filled skutterudite CeOs4P12 by vdW-DF2 -> magnetic moment 0.00 μB per atom
γ′-Ni3Al in Pm-3m by rev-vdW-DF2 -> magnetic moment 0.18 μB per atom; vs measured: saturation moment per atom = 0.0563 μB (magnetization measurement)
spinel MnCr2S4 in Fd-3m by PBE0 -> magnetic moment 1.57 μB per atom; vs measured: saturation moment per atom = 0.171 μB (spinel, canted Yafet-Kittel spin structure)
Fe3Si in Fm-3m by vdW-DF-cx -> magnetic moment 1.23 μB per atom; vs measured: saturation moment per atom = 1.15 μB (D0_3, polycrystal, 300 K, MPMS magnetometry)
monoclinic KEuGeS4 in P2_1 by revPBE+D3 -> magnetic moment 0.87 μB per atom
alpha-Y by rev-vdW-DF2 -> magnetic moment 0.00 μB per atom
cubic MnV2O4 in Fd-3m by r2SCAN+D4 -> magnetic moment 0.43 μB per atom; vs measured: saturation moment per atom = 0.3 μB (spinel)
Ni3S4 in Fd-3m by rVV10 -> magnetic moment 0.00 μB per atom
hexagonal Ni2P in P-62m by HSE06+D3 -> magnetic moment 0.00 μB per atom
C14 TiCr2 in P6_3/mmc by r2SCAN+D4 -> magnetic moment 0.00 μB per atom
orthorhombic CsCeCdSe3 in Cmcm by r2SCAN+rVV10 (remark: in its own antiferromagnetic order) -> magnetic moment 0.00 μB per atom
tetragonal Sr2CuO2Cl2 in I4/mmm by r2SCAN (remark: in its own antiferromagnetic order) -> magnetic moment 0.00 μB per atom
rhombohedral PdCrO2 in R-3m by MS2 (remark: in its own antiferromagnetic order) -> magnetic moment 0.00 μB per atom
tetragonal V5Ge3 in I4/mcm by revTPSS -> magnetic moment 0.00 μB per atom
CdI2-type TiCl2 by rev-vdW-DF2 -> magnetic moment 0.00 μB per atom
orthorhombic Ruddlesden–Popper La4Ni3O10 in Cmce by r2SCAN+D3 -> magnetic moment 0.24 μB per atom